| Compound | Symmetry | Theory | Softest optical mode frequency at q = 0 (negative if unstable) [cm^-1] |
|---|---|---|---|
| AlCu | P4/mmm | DFT (PBE) | 213.6 |
| Bi$_{2}$O$_{2}$Se | I4/mmm | PET-OMAD-S (machine-learned potential) | 40.47 |
| ZrTi3Si4 | Pmmm | PET-MAD-S 1.6 (machine-learned potential) | -82.34 |
| YScAlN$_{3}$ | Imm2 | PET-OMat-S (machine-learned potential) | -228.2 |